Simulation summary

With B2GP-PLYP-D3(BJ)//ωB97X-D3(BJ), we obtain for gaseous Fe(PF3)3⁻ (quartet, anion of: tris(trifluorophosphine)iron) (remark: a ground state's spin is unsure; spin-contaminated) an electronic energy of the doublet relative to the quartet of 0.10 eV.
With r2SCAN-D4//ωB97X-D3(BJ), we obtain for gaseous Ta(NEtMe)⁺ (quartet, rearranged, cation of: (ethylmethylamido)tantalum) (remark: the doublet is spin-contaminated, so the true gap may differ much; a ground state's spin is unsure) an electronic energy of the doublet relative to the quartet of 0.21 eV.
With B2GP-PLYP-D3(BJ)//ωB97X-D3(BJ), we obtain for gaseous Nb(OEt)2 (name: diethoxoniobium) (remark: the doublet is spin-contaminated, so the true gap may differ much) an electronic energy of the doublet relative to the quartet of 0.49 eV.
With B2GP-PLYP-D3(BJ)//ωB97X-D3(BJ), we obtain for gaseous W(NH2)2⁺ (quartet, cation of: diamidotungsten) (remark: the doublet is spin-contaminated, so the true gap may differ much) an electronic energy of the doublet relative to the quartet of 0.39 eV.